First-principles data

SrRu2As2 in I4/mmm, relaxed using the r2SCAN functional / GGA-PBEsol / ⟨v_F⟩ 5.20 ×10⁵ m/s